Simulation summary

NiAs-type IrSn (P6_3/mmc, hexagonal) was studied in DFT (PBE), where its magnetic moment per atom equals 0.00 μB per atom.